At the DFT (r2SCAN) level, B2 rhodium aluminide (Pm-3m, #221) shows a ρ_calc of 8.169 g/cm3, an average distance from each atom to its closest neighbor of 2.579 angstrom, an a-axis lattice constant of 2.978 angstrom and a mean Rh-site bond distance (CN = 4) of 2.579 angstrom. Measurements on it find a density of 8.1 g/cm³ (X-ray) and a = 2.986 Å (CsCl type). According to DFT (r2SCAN), AgAsS (Pnma, #62) has a ρ_calc of 5.077 g/cm3, an average distance from each atom to its closest neighbor of 2.326 angstrom, an a-axis lattice constant of 12.03 angstrom, a unit cell dimension b of 3.865 angstrom, a c-axis length of 6.045 angstrom and a mean Ag-site bond distance (CN = 4) of 2.559 angstrom. According to DFT (r2SCAN), LaYSc2Sb2 (Imma) has a ρ_calc of 5.706 g/cm3, an average distance from each atom to its closest neighbor of 3.108 angstrom, an a-axis lattice constant of 6.251 angstrom, a unit cell dimension b of 6.262 angstrom, a c-axis length of 16.69 angstrom and an Y–neighbour distance averaged over the 5 closest atoms of 3.234 angstrom. According to DFT (PBEsol), intermetallic TiIn (P4/mmm, #123) has a ρ_calc of 7.333 g/cm3, an average distance from each atom to its closest neighbor of 2.957 angstrom, an a-axis lattice constant of 2.957 angstrom, a c-axis length of 4.212 angstrom and a mean Ti-site bond distance (CN = 12) of 2.964 angstrom. According to DFT (r2SCAN), Fr2NbSeI3Cl2 (Cm) has a ρ_calc of 4.863 g/cm3, an average distance from each atom to its closest neighbor of 2.896 angstrom, an a-axis lattice constant of 11.47 angstrom, a unit cell dimension b of 11.11 angstrom, a c-axis length of 8.109 angstrom and an angle β between the conventional lattice vectors a and c of 135.0 deg. At the DFT (r2SCAN) level, intermetallic NiCu2Sn (P4/mmm, #123) shows a ρ_calc of 9.380 g/cm3, an average distance from each atom to its closest neighbor of 2.624 angstrom, an a-axis lattice constant of 3.711 angstrom, a c-axis length of 3.914 angstrom and a mean Sn-site bond distance (CN = 12) of 2.673 angstrom. According to DFT (r2SCAN), ordered AuIn0.75Ga0.25O2 (P-3m1, #164) has a ρ_calc of 9.825 g/cm3, an average distance from each atom to its closest neighbor of 2.079 angstrom, an a-axis lattice constant of 3.236 angstrom, a c-axis length of 24.79 angstrom and a mean Au-site bond distance (CN = 2) of 2.059 angstrom. At the DFT (PBEsol) level, intermetallic AlAgCu2 (P4mm, #99) shows a ρ_calc of 8.075 g/cm3, an average distance from each atom to its closest neighbor of 2.537 angstrom, an a-axis lattice constant of 2.982 angstrom, a c-axis length of 6.059 angstrom and a mean Al-site bond distance (CN = 12) of 2.717 angstrom. At the DFT (r2SCAN) level, intermetallic NbNi3 (P6_3/mmc, #194) shows a ρ_calc of 9.282 g/cm3, an average distance from each atom to its closest neighbor of 2.498 angstrom, an a-axis lattice constant of 5.092 angstrom, a c-axis length of 4.287 angstrom and a mean Ni-site bond distance (CN = 12) of 2.569 angstrom. According to DFT (PBEsol), sodium fluoride (NaF2) (C2/m, #12) has a ρ_calc of 2.638 g/cm3, an average distance from each atom to its closest neighbor of 2.004 angstrom, an a-axis lattice constant of 5.979 angstrom, a unit cell dimension b of 4.290 angstrom, a c-axis length of 5.989 angstrom and an angle β between the conventional lattice vectors a and c of 91.21 deg. According to DFT (r2SCAN), ordered Si0.25Ge0.75O2 (P2, #3) has a ρ_calc of 5.918 g/cm3, an average distance from each atom to its closest neighbor of 1.819 angstrom, an a-axis lattice constant of 4.251 angstrom, a unit cell dimension b of 5.255 angstrom, a c-axis length of 4.698 angstrom and an angle β between the conventional lattice vectors a and c of 90.63 deg. At the DFT (r2SCAN) level, ordered Sn0.25Si0.75 (P-3m1, #164) shows a ρ_calc of 3.586 g/cm3, an average distance from each atom to its closest neighbor of 2.421 angstrom, an a-axis lattice constant of 4.027 angstrom, a c-axis length of 13.39 angstrom and a mean Sn-site bond distance (CN = 4) of 2.549 angstrom.